| Crystal | Space group | System | Functional | Result |
|---|---|---|---|---|
| tungsten hemicarbide | P-31m, no. 162 | W-site Sc (ScW), 1 in 18 | DFT-r2SCAN | length of lattice vector a 5.228 Å; unit cell dimension c 4.782 Å; mean dopant-site bond length (CN = 3) 2.190 Å; relative change in volume per atom 0.887 % |
| AgYOSe | R-3m, no. 166 | - | DFT-PBEsol | compression modulus 100 GPa |
| CaYNi2As2 | P-3m1 | Sb substituting for As, 25% Sb | AM05 | DOS near EF (about ±0.4 eV) 0.633 states/eV per atom |
| NbTa₃Hf₂C₆ | P-1, no. 2 | neutral interstitial C (Cᵢ), 24-atom cell | MS-B86bl | DOS near EF (about ±0.4 eV) 0.281 states/eV per atom |